DFT results

wurtzite AlN co-doped with Mg (16.7% of cation sites) and Ti (16.7% of cation sites), (0001) film at +3% biaxial strain, one quasi-random Al32Mg8Ti8N48 cell by LDA (remark: not checked against measurements) → basal-plane static dielectric constant at fixed strain 10.27, static k value along c at fixed strain 15.20
TiO$_2$ (rutile, P4₂/mnm, clean (110) surface), ligand transfer O* + CCl4 → O-CCl3* + Cl*, which hands Cl to a top Ti atom (originally bonded to 5 O), 1.15 nm² cell by r²SCAN+rVV10 (remark: sensitive to the slab's thickness; the saddle may be that of another motion) → chlorine-titanium distance in the transition-state geometry, for the bond that forms 2.32 angstrom, carbon-oxygen distance in the transition-state geometry, for the bond that forms 2.90 angstrom, C-Cl separation at the saddle point (bond broken in the reaction) 3.64 angstrom, ν$_{imag}$ of the transition state (lower bound) 40 1/cm
ZrO$_2$ in the tetragonal P42/nmc structure with Mg replacing 6.25% of the cations, charge-balanced by vacancies on 3.12% of the O sites, clamped to the polar phase's (111) plane at +2% biaxial strain, in its own lowest orientation, one quasi-random Zr30Mg2O62 cell by HSE06 on r²SCAN+rVV10 geometries (remark: not checked against measurements; the tetragonal cell is distorted, and is tetragonal only on average) → calculated band gap (counting any defect levels) 5.46 eV
InGaZnO$_4$ in the amorphous phase, Zn atom (bonded to 4 O; 3.67 Å from the defect) at interstitial H (charge -1; as a hydroxyl; nearest metals Ga at 2.7 Å, In at 2.8 Å, In at 2.8 Å, Zn at 2.9 Å and In at 2.9 Å) by LAK on r²SCAN geometries (remark: such values missed their lab check; a learned potential made the glass; it may ionize in a larger cell; metals trap two of the electrons, and in HSE06 such forms are almost never as stable as charge +1) → zinc-67 quadrupolar coupling C_Q 20.2 MHz
substitutional N at the O site in a-InGaZnO with In:Ga:Zn = 3:1:2, at an O site originally bonded to In at 2.07 Å, In at 2.13 Å, In at 2.15 Å, Fermi level at the conduction band minimum, against ½N2 and ½O2 by HISS (remark: a learned potential made the glass; not checked against measurements, and a related check on crystals missed; one site in one model) → defect formation energy, q = -1 4.93 eV
hydrogen-covered Si$_{0.75}$Ge$_{0.25}$ (001) surface with 2×1 periodicity, apart from the reaction site, with in-plane lattice constrained to silicon (ε = −1.0%), reaction Cl* + H* → HCl(g) (recombinative desorption) at neighbouring atoms of two dimers in one row (Ge-Cl and Ge-H), 2.36 nm² cell by rev-vdW-DF2//r²SCAN+rVV10 (remark: not checked against measurements; one random arrangement of the alloy) → reaction energy to the separated products 2.25 eV
elementary step *SiCl$_3$N(C(CH$_3$)(NCH(CH$_3$)$_2$))(CH(CH$_3$)$_2$) → *SiCl$_2$N(C(CH$_3$)(NCH(CH$_3$)$_2$))(CH(CH$_3$)$_2$) + *Cl on the Co/Si termination of CoSi(100) by rev-vdW-DF2 → length of the breaking Si-Cl bond in the transition state 2.19 angstrom, imaginary frequency of the transition state (magnitude, rigid slab) 116 1/cm, net Bader charge of the adsorbate at the transition state -0.21 e, ΔE$_{ZPE}$‡ for the forward reaction -0.02 eV
AlMe2(OiPr) adsorbed on hydroxylated wurtzite ZnO(10-10), with 3.0 terminal OH, 3.0 bridging OH and 3.0 H2O per nm², coverage 0.75 per nm², intact by HSE06-D3//r²SCAN+rVV10 (remark: not checked against measurements; counts from the monomer, though the vapour can be largely dimers) → adsorption energy, defined as E(adsorbate/surface) − E(surface) − E(free adsorbate) -2.18 eV
gaseous MoOBr, name: bromooxomolybdenum by PBE0-D3(BJ)//ωB97X-D3(BJ) (remark: the doublet is spin-contaminated, so the true gap may differ much) → electronic energy difference E(doublet) − E(quartet) 0.50 eV
amorphous InGaZnO_x (In/Ga/Zn molar ratio 2/3/1), O atom (bonded to 3 In; 3.29 Å from the defect) at an O vacancy holding one H (charge +1; as H on metal; the missing O was bonded to 2 In, 1 Ga and 1 Zn; nearest metals Ga at 1.8 Å, In at 2.1 Å, Zn at 2.5 Å, In at 2.5 Å and In at 3.6 Å) by r2SCAN (remark: not checked against measurements; a learned potential made the glass; without the cell's charged background, about 0.2 eV higher per unit of positive charge; with the core hole its sign may differ) → O 1s binding energy shift without final-state effects, relative to the O average in the defect-free film -0.62 eV, initial-state ΔBE(O 1s) vs. the same atom without the defect 0.12 eV
molybdenite (moly disulfide) (P6$_3$/mmc, No. 194), Pb on the Mo site by r²SCAN+rVV10 (remark: the spin is unsure) → number of singly occupied orbitals in the -1 charge state 1, number of singly occupied orbitals in the -2 charge state 0.0, local magnetic moment on the Pb atom in charge state -1, within its PAW sphere 0.02 μ_B
atomic N adsorbed on hydroxylated hexagonal La2O3(0001), with 10.0 OH per nm², coverage 0.83 per nm² by RPBE-D3//r²SCAN+rVV10 (remark: not checked against measurements; one of several forms of this termination; the surface is metastable, as it has a lower form; a bond of the surface opens) → adsorption energy, defined as E(adsorbate/surface) − E(surface) − E(free adsorbate) -2.10 eV, ΔE$_{ads}$ relative to ½ N$_2$(g) 2.96 eV
w-GaN:La with La at 8.33% of cation sites, (0001) film at 0% biaxial strain, one quasi-random Ga44La4N48 cell, uniform polarization reversal through the layered hexagonal structure by r²SCAN+rVV10 (remark: not checked against measurements) → polarization switching barrier 507.8 meV per formula unit, energy difference between the reversed and initial states at fixed dopant positions 1.2 meV per formula unit, P$_{sp}$ (half the switching charge along c) 126.5 μC/cm2
ruthenium (0001) surface, bare before adsorption, with 7.9 × 10¹⁴ Cl atoms/cm² adsorbed, removal of one surface atom as RuCl3(g), 0.76 nm² cell by rev-vdW-DF2//r²SCAN+rVV10 (remark: not checked against measurements; an upper bound) → E$_{removal}$ (easiest site found, any ligands from the surface) 7.24 eV
clean (110) surface of tungsten, O atom (in ClMoO2; bonded to Mo, and to W of the surface; one of 2 alike) of reacted MoO2Cl2 (split into ClMoO2 (on W) and Cl (on W)), coverage 0.88 per nm² by r²SCAN on r²SCAN+rVV10 geometries (remark: other products may be lower) → ground-state q$_{Bader}$(O) -1.02 e, q$_{Bader}$(O) with the core hole (hole charge included) -0.71 e, number of electrons gained by the adsorbate on core-hole formation from Bader analysis, which overestimates the charge transfer 0.81, range of initial-state O 1s core-level shifts among like atoms (max − min) 0.12 eV
clean (010)-oriented NiSi surface (Pnma convention, b shorter than a and c), intact adsorbed InMe3, coverage 0.89 per nm² by r²SCAN on r²SCAN+rVV10 geometries (remark: the thin slab distorts; the surface is metastable, as it has a lower form; partly dissociated, with a bond stretched by over 18%; at best metastable, as a reacted form is lower) → work function after adsorption 4.49 eV
hydroxylated α-Al$_2$O$_3$(0001) termination with 15.3 μ-OH/nm², surface O atom (bonded to H and 2 Al, and to Zr of the adsorbate; donating 2 H bonds to O; level with the adsorbate-free surface's top heavy atom; one of 3 alike) beside intact adsorbed ZrBr4, coverage 0.73 per nm² by r²SCAN on r²SCAN+rVV10 geometries → ground-state q$_{Bader}$(O) -1.48 e, q$_{Bader}$(O) with the core hole (hole charge included) -0.94 e, range of initial-state O 1s core-level shifts among like atoms (max − min) 0.23 eV
MoSi2-type PdTi$_2$ (I4/mmm, No. 139), r2SCAN structure by HSE06 + Boltzmann transport with a constant relaxation time (remark: the same calculation in r2SCAN missed its lab check on Hall coefficients for a constant mean free path) → ordinary R$_H$ at 295 K (H ∥ a, low-field limit, negative if electron-like) 0.969 ×10⁻¹⁰ m³/C, low-field ordinary Hall coefficient R$_H$ at 295 K for B ∥ c -0.387 ×10⁻¹⁰ m³/C, ordinary Hall effect (OHE) coefficient averaged over orientations at 295 K (weak field, negative for electrons) 0.517 ×10⁻¹⁰ m³/C
Si–N bond cleavage in Si(OH)$_3$-NHCH$_3$ (a cluster model of SiCN) by HF together with H$_3$O⁺ in aqueous solution, 3 further explicit waters, etchant at 1 mol/L, its parts already together, associative path by r²SCAN-D4/SMD//B3LYP-D4 (remark: this method missed its lab check; ωB97M-V's Si-N barriers are far below those from measured etch rates) → largest free energy barrier at 25 °C measured from the reactants or any preceding minimum 36.9 kJ mol⁻¹, base-10 logarithm of the per-bond Eyring rate in s⁻¹ at 25 °C and a pre-associated etchant concentration of 1 mol L⁻¹ 6.3
GeH$_4$ adsorbate on the clean (111) surface of copper, coverage 1.14 per nm², intact by vdW-DF2 (remark: the same calculation in r2SCAN+rVV10 missed its lab check; at best metastable, as a reacted form is lower in r2SCAN+rVV10) → adsorption energy, defined as E(adsorbate/surface) − E(surface) − E(free adsorbate) -0.20 eV
reaction Ti(CH3)Cl3(g) + 21/4 SiH3Cl(g) → TiSi2(s) + SiCl3CH3(g) + 3/4 SiHCl3(g) + 3/2 SiCl2(g) + 15/2 H2(g) by CCSD(T) with measured sublimation enthalpies and rev-vdW-DF2's formation energy of the solid → Δ$_r$H(298 K) -0.01 eV
an adlayer of atomic O on Si-terminated Mo5Si3(110), 1.01 nm² cell by optB88-vdW//rev-vdW-DF2 (remark: not checked against measurements; the surface itself rearranges) → E$_{form}$ per adsorbate (mean, 19.9 nm⁻², O$_2$(g) reference) -3.50 eV
CH$_2$CH* → CH$_2$C* + H* on Co/Si-terminated CoSi$_2$(110) by RPBE//rev-vdW-DF2 (remark: not checked against measurements) → reaction energy with each species adsorbed separately 0.76 eV
BPSG with an atomic ratio B:P:Si = 3:2:14 (modeled as Si$_{28}$B$_6$P$_4$O$_{75}$), reaction P-O + NH3 → P-NH2 + H-O of one molecule with one P-O bond, at one 1.56 Å bond picked as typical, with the attacked P bonded to 4 O, and the leaving O to 1 P and 1 Si at an angle of 151° to the bond, with the molecule beside it, before it reacts by r²SCAN+rVV10 (remark: the glass is a bond-switching model) → distance of the departing oxygen atom from the attacked phosphorus atom 1.56 angstrom, P–N distance (attacked atom to the molecule's N) 3.80 angstrom, N(molecule)–H(transferred) distance 1.02 angstrom, distance between the leaving-group oxygen and the transferring hydrogen 2.84 angstrom
gaseous NiMe2(cod), cod: 1,5-cyclooctadiene by ωB97M-V//PBE0-D3(BJ) → spin multiplicity of the ground state 1
amorphous InGaZnO_x (In/Ga/Zn molar ratio 10/1/1), Ga atom (bonded to 4 O at 1.81 to 1.88 Å), defect-free, quenched sample 1 by r2SCAN (remark: such values missed their lab check; a learned potential made the glass; the sign means little, as η is near 1) → ⁷¹Ga quadrupole coupling C_Q (eQV_zz/h) 15.0 MHz, electric-field-gradient (EFG) asymmetry η 0.97
Pb-doped anatase TiO$_2$ with 2 Pb substituting for Ti and 2 oxygen vacancies per 8 formula units, lowest arrangement found, stress-free, space group P-1, the ideal anatase cell's axes a ≤ b, single domain at 0 K and fixed strain by PBEsol (remark: the same calculation in r2SCAN+rVV10 missed its lab check; the anatase cell is probably only metastable) → lowest eigenvalue of ε(0) 14.6, middle eigenvalue of ε$_{static}$ 17.7, maximum principal static relative permittivity 23.9
m-hafnium(IV) oxide, interstitial W atom, charge +3, spin 1/2, about C1 symmetry, nucleus: W with 7 O at 2.03 to 2.28 Å and 1 Hf at 2.52 Å, part of the defect and with the most spin by HSE06 (remark: transition-metal guests' couplings missed their lab check; much of the isotropic part may be the PAW potential's error; the PAW potential made test molecules' isotropic parts too large; the orbital term is left out, and may be large; the isotropic part lacks core polarization; in a test radical the isotropic part was over 25% off the all-electron value) → principal ¹⁸³W hyperfine coupling constant (smallest in magnitude) 22.5 MHz, ¹⁸³W hyperfine tensor principal value of intermediate magnitude -48.1 MHz, A(¹⁸³W) principal value (largest in magnitude) -74.0 MHz
hafnon (hafnium(IV) silicate), Si vacancy defect, net spin 1 μB at charge -1 and 2 μB at charge -2, in a metastable form at charge -1 by r2SCAN (remark: may be a broken-symmetry spin state; one charge is never the lowest (negative U); the spin is unsure; such values missed their lab check) → Franck–Condon relaxation energy in charge state -1 after a vertical transition from charge state -2 0.94 eV, Huang–Rhys factor in charge state -1, starting from the geometry of charge state -2 30, effective phonon energy ħΩ in charge state -1, along the -1/-2 configuration coordinate 24 meV, Franck–Condon relaxation energy in charge state -2 after a vertical transition from charge state -1 0.96 eV, Huang–Rhys factor in charge state -2, starting from the geometry of charge state -1 29, effective phonon energy ħΩ in charge state -2, along the -1/-2 configuration coordinate 25 meV
gas-phase dissociation AlCl3(py) → AlCl3 + pyridine, py: pyridine by B2GP-PLYP-D3(BJ)//ωB97X-D3(BJ) (remark: not checked against measurements) → energy required to break the bond at T = 0 K 1.81 eV
BP (F-43m), extrinsic stacking fault on (111) by r2SCAN → dilatation normal to the fault plane 0.049 angstrom, −eΔφ across the fault, going toward the cation face (φ = electrostatic potential) -0.093 eV
the aqueous oxidation of the Si-H bond of SiH-H on an edge of a ten-atom cage cut from silicon and capped with H, as on a (100) face (a cluster model of silicon) by H2O2, 3 further explicit waters, etchant at 1 mol/L, multistep oxidation by PBE0-D3(BJ)/SMD//B3LYP-D4 (remark: this method missed its lab check) → Gibbs energy change ΔG for forming the prereaction complex from the separated reactants at 25 °C 28.5 kJ mol⁻¹, free energy ΔG of the reaction intermediate referenced to infinitely separated reactants (adduct, 25 °C) 96.3 kJ mol⁻¹, free energy of the second transition state (formation of the H-O bond with cleavage of the Si-H and O-O bonds) with respect to the isolated reactants at 25 °C 123.1 kJ mol⁻¹, Gibbs free energy change from the separated reactants to the product complex at 25 °C -389.2 kJ mol⁻¹